GaAl3N3As (Pm), +0.8% uniaxial strain along [100] by DFT (LDA) → density of states within about 0.2 eV of the Fermi level 0.074 states/eV per atom, energy relative to the unstrained cell 0.610 meV/atom, uniaxial stress, positive in tension 1.915 GPa